DFT results

monoclinic K₆Si₂O₇ (space group P2₁/c, #14) (+1.6% uniaxial strain along [010]) was studied in DFT-LDA (remark: doubtful), where its harmonic mean of the directional hole effective masses equals 8.236 m0. Within DFT (PBE), Li3SI (space group R3) is found to have a harmonic mean of the directional hole effective masses of 0.767 m0, a Voigt–Reuss–Hill shear modulus of 15.73 GPa, an E_VRH of 39.20 GPa, a C11 of 46.77 GPa and a C12 of 13.17 GPa. Within LAK, monoclinic ordered Hf₀.₇₅Ti₀.₂₅O₂ (space group P2/m, #10) (at 3 GPa) is found to have a harmonic mean of the directional hole effective masses of 1.982 m0. tetragonal ordered In₀.₂Ga₀.₈P (space group I-4, #82) (on the lattice of InGa4As5) was studied in r2SCAN meta-GGA, where its harmonic mean of the directional hole effective masses equals 0.161 m0. A sheet of PbCdBr4 (-0.5% biaxial strain in its plane) was studied in DFT (PBEsol), where its harmonic mean of the directional hole effective masses equals 1.083 m0, its strain energy E_s equals 0.312 meV/atom and its average in-plane stress σ_2D (+ tensile, − compressive) equals -0.141 N/m. Within DFT (PBEsol), monoclinic CSi₃O₈ (space group C2/m, #12) is found to have a harmonic mean of the directional hole effective masses of 1.445 m0. rhombohedral ordered Sn₀.₂Si₀.₈C (space group R3m, #160) was studied in GFN1-xTB (tight binding), where its harmonic mean of the directional hole effective masses equals 1.028 m0. trigonal ordered GaP₀.₅As₀.₅ (space group P3m1, #156) was studied in DFT (PBE), where its harmonic mean of the directional hole effective masses equals 0.123 m0. MgCd2SSe2 (space group Imm2) was studied in DFT-LDA (remark: doubtful), where its harmonic mean of the directional hole effective masses equals 0.274 m0. CdP2 (space group P21/c) was studied in TASK, where its harmonic mean of the directional hole effective masses equals 0.370 m0. Within DFT-LDA, Mo4S3Se4Te (space group P3m1) is found to have a harmonic mean of the directional hole effective masses of 1.069 m0. rhombohedral LiFeHf₂O₆ (space group R3, #146) was studied in DFT (PBE) (remark: doubtful), where its harmonic mean of the directional hole effective masses equals 3.405 m0. Within BLYP, cubic ordered NaBr₀.₇₅Cl₀.₂₅ (space group Pm-3m, #221) (at 0.5 GPa) is found to have a harmonic mean of the directional hole effective masses of 1.143 m0. monoclinic CuGaSSe (space group Cc, #9) (+2.4% biaxial strain in the (100) plane, other dimensions held) was studied in AM05+U, where its harmonic mean of the directional hole effective masses equals 0.314 m0, its strain energy E_s equals 11.18 meV/atom and its average in-plane stress (σ_xx + σ_yy)/2 (tensile > 0) equals 3.600 GPa. Within DFT-LDA, trigonal ordered W₀.₅Mo₀.₅S₀.₅Se₁.₅ (space group P3m1, #156) (-1% uniaxial strain along [11-20]) is found to have a harmonic mean of the directional hole effective masses of 0.844 m0. Within DFT (PBEsol), Al3As2Sb (space group P3m1) (+1% biaxial strain in the (0001) plane) (remark: doubtful: the gap is so narrow that the bands may be inverted) is found to have a harmonic mean of the directional hole effective masses of 0.267 m0.